tetragonal TiBaO3 (P4mm) (tetragonal perovskite structure, in tension along [110], other stresses relaxed) was studied in r2SCAN (remark: in r2SCAN the structure is unstable, or nearly so, even before it's strained), where its d(Ba–O) of the most stretched bond at tensile strain ε = 12.5% equals 3.160 Å, its d(Ba–O) of the most stretched bond at tensile strain ε = 15% equals 3.230 Å, its d(Ba–O) of the most stretched bond at tensile strain ε = 17.5% equals 3.300 Å, its d(Ba–O) of the most stretched bond at tensile strain ε = 20% equals 3.370 Å, its d(Ba–O) of the most stretched bond at tensile strain ε = 22.5% equals 3.440 Å and its d(Ba–O) of the most stretched bond at tensile strain ε = 25% equals 3.510 Å.